DFT results

* half-Heusler YPtSb: r2SCAN+rVV10 density 9.55 g/cm³, energy above competing phases -168 meV/atom, cohesive energy 5.76 eV/atom